Task: estimate the PBEsol result for Cu2ZnY2S5 [Cm].
Answer: mean electron mass 0.48 m_e

Q: What does SCAN give for Cl₃CuK₂ [I4/mmm]?
A: The mean electron mass is 0.45 m_e.

Task: estimate the r2SCAN+rVV10 result for GeAt2 [P63mc] (on the lattice of SnAt2).
Answer: mean electron mass 0.23 m_e

Q: What does r2SCAN give for Ag₃As₂Na₃ [R3̄m]?
A: The mean electron mass is 0.20 m_e.

Q: What does HLE16 give for FeO₆RuSr [P3̄1c]?
A: The mean electron mass is 2.57 m_e.

Task: estimate the PBEsol result for CaMgMo₂N₆ [P1] (-1% isotropic strain within the (010) plane) (remark: doubtful: it relaxed to a cell whose proportions differ from the given one's by over 8%).
Answer: mean electron mass 0.72 m_e

Q: What does r2SCAN give for Se₃Sr₂ [P1̄]?
A: The mean electron mass is 0.33 m_e.

Q: What does rev-vdW-DF2 give for Cl₂GeLa₂ [R3̄m]?
A: The mean electron mass is 0.35 m_e.

Q: What does r2SCAN+D3(BJ) give for C₄H₅N₃O₅ [P1̄] (2 GPa) (remark: doubtful)?
A: The mean electron mass is 4.83 m_e.

Task: estimate the r2SCAN result for BrClSn [Cmmm].
Answer: mean electron mass 0.30 m_e

Q: What does rVV10 give for C₂Cl₄N₃P [Cmcm] (remark: doubtful)?
A: The mean electron mass is 3.62 m_e.

Q: What does r2SCAN+D3(BJ) give for GeSSe [Ima2]?
A: The mean electron mass is 0.58 m_e.

Q: What does mBJ give for Rb3K2LiAs2 [R-3m]?
A: The mean electron mass is 0.26 m_e.

Q: What does N12 give for K2MnCl4Br2 [I4/mmm]?
A: The mean electron mass is 0.84 m_e.

Task: estimate the r2SCAN result for NaH3NBr [P21].
Answer: mean electron mass 0.42 m_e

Task: estimate the N12 result for cubic CaO₃Si perovskite (9 GPa).
Answer: mean electron mass 0.44 m_e